First-principles data

Compound & Space group & Theory & Distance to the next valence band [eV] \\
\hline
CdB5O7F3 & Cmc21 & r2SCAN meta-GGA & 0.04 \\
C$_{19}$H$_{15}$NO$_{4}$ & P$\bar{1}$ & r²SCAN+rVV10 & 0.01 \\
LiZrIrSn & F-43m & r2SCAN meta-GGA & 0.00 \\
ordered RbCd$_{0.5}$Zn$_{0.5}$Cl$_{3}$ & R$\bar{3}$ & r²SCAN+rVV10 & 0.00 \\
Ca$_{2}$Bi & I4/mmm & r²SCAN+rVV10 & 1.52 \\
Rb$_{2}$LiBO$_{3}$ & C2 & r2SCAN meta-GGA & 0.01 \\
C19H13ClN2O2 & P-1 & r²SCAN+rVV10 & 0.05 \\
niobium(V) oxytriiodide & C2 & r²SCAN+rVV10 & 0.14 \\
YIn$_{2}$GaBr$_{6}$ & R3 & r²SCAN+rVV10 & 0.17 \\
C14H12CdO7 & Ima2 & r²SCAN+rVV10 & 0.00 \\
ordered Mg$_{0.8}$Zn$_{0.2}$O & C2/m & r2SCAN meta-GGA & 0.03 \\
potassium neodymium tetraphosphate & P2$_{1}$ & r2SCAN meta-GGA & 0.00 \\
Zr$_{2}$RhIrBi$_{2}$ & Pm & r2SCAN meta-GGA & 0.00 \\
KCu2P & I41/amd & r2SCAN meta-GGA & 0.00 \\
ErSc$_{2}$In$_{3}$Se$_{6}$ & C2/m & r²SCAN+rVV10 & 1.52 \\
RbNaMgBr$_{4}$ & P2$_{1}$/m & r²SCAN+rVV10 & 0.00 \\